DFT results

| formula | symmetry | system | method | result |
|---|---|---|---|---|
| hexagonal GeSb2Te4 | R-3m | - | LDA | calculated minimum direct energy gap 0.253 eV |
| Ga5AlN6 | R3 | -0.5% uniaxial deformation along [0001] | PBEsol+D3(BJ) | orientationally averaged effective hole mass (harmonic average) 0.469 m0 |
| CdSn3O4 | - | sheet | HSE06@PBE | calculated minimum direct energy gap 2.614 eV |
| rutile SnO2 | P42/mnm | -3% uniaxial strain along [001] | SevenNet-0 (machine-learned potential) | strain energy per atom 9.061 meV/atom; uniaxial tensile stress (negative in compression) -7.708 GPa |